Simulation summary

DD-RSH-CAM gives a Cu dopant on a Ge site in alpha-GeSe in Pnma (remark: may be too deep; less sure for a partly filled d or f shell; this method missed its lab check) a transition level above valence band (0/-1) of 0.09 eV.